Calculated properties

Crystal; Symmetry; Case; Functional; Remark; Result
ferroelectric orthorhombic HfO2; -; C_O center, Wyckoff 4a site, coordinated by 4 Hf and 3 O, mean neighbour distance 2.33 Å; DFT (r2SCAN); this charge state isn't settled; "local magnetic moment on the C atom in charge state +3, within its PAW sphere 0.36 Bohr magnetons; local magnetic moment on the C atom in charge state +1, within its PAW sphere 0.36 Bohr magnetons; local magnetic moment on the C atom in charge state -1, within its PAW sphere 0.36 Bohr magnetons"
zinc-blende AlP; #216; C_i center; DFT (r2SCAN); "the spin is unsure; a lower state may be missing"; "local magnetic moment on the C atom in charge state 0, within its PAW sphere 0.46 Bohr magnetons; local magnetic moment on the C atom in charge state -1, within its PAW sphere 0.09 Bohr magnetons"
greenockite (CdS); -; C_S center; r2SCAN+rVV10; the spin is unsure; local magnetic moment on the C atom in charge state -1, within its PAW sphere 0.34 Bohr magnetons